Crystal, Symmetry, Case, Theory, Remark, Result
Au2Cu2AgNi3, R3m, -, SevenNet-0 (machine-learned potential), -, heat of formation 0.11 eV atom⁻¹
Bi4Te2S, R-3m, on the lattice of Sb4Te2S, r²SCAN+D3(BJ), -, mean nearest-neighbour distance 2.977 Å; mean first-shell distance ⟨R⟩ for the Bi site 2.981 Å
Au4AgSc5, P4/mmm, -, WC, doubtful, "near-Fermi-level density of states (DOS, window half-width ≈ 0.2 eV) 0.828 states/eV per atom"
Ga6InAs7, R3, -, r²SCAN, -, effective mass of electrons 0.04 mₑ